First-principles data

Formula & System & Method & Remark & Work function of the bare surface [eV] \\
\hline
clean Al(111) & ordered monolayer of the alkyne C12H5F17 (R-C≡CH → RCC* + ½ H2, R = 1H,1H,2H,2H-perfluorodecyl), coverage 2.42 molecules nm⁻², 1 per surface cell & rev-vdW-DF2 & not checked against measurements & 4.27 \\
clean Ir(111) & ordered monolayer of the sulfonic acid C12H26O3S (R-SO3H → RSO3* + ½ H2, R = dodecyl), coverage 4.49 molecules nm⁻², 2 per surface cell & r²SCAN+rVV10 on rev-vdW-DF2 geometries & not checked against measurements & 5.64 \\